crystal & case & theory & remark & absolute IR intensity A per cell (E ∥ surface, both directions summed) [km/mol] \\
\hline
α-cristobalite SiO₂(101) slab bearing 4.9 single silanols (≡Si-OH) per square nanometer of surface & band of the rock of CH3 bonded to N (mixed with the antisymmetric N-C stretch of CH3 bonded to N; the 2nd highest in wavenumber of 3 such; 8 modes per cell) at the reacting site before the step O-Mo(NMe2)3* → O-MoH(NMe2)2* + MeN=CH2 (earlier: Mo(NMe2)4 binds at O-H and loses NMe2 as HNMe2), supercell cross-section 1.6 nm² & GGA-PBEsol & not checked against measurements; rough, from few k-points & 41 \\